Computed values

Formula & Symmetry & Case & Theory & Remark & Result \\
\hline
Y2AlInN4 & Cm, monoclinic & - & DFT-LDA & - & CBM effective mass 0.36 m0 \\
Ba2TiRuO6 & P4/mmm, tetragonal & (100)-plane biaxial strain: +1.5%, cell clamped out of plane & rSCAN & doubtful & maximum spin magnetic moment on a single atom 0.056 μ_B \\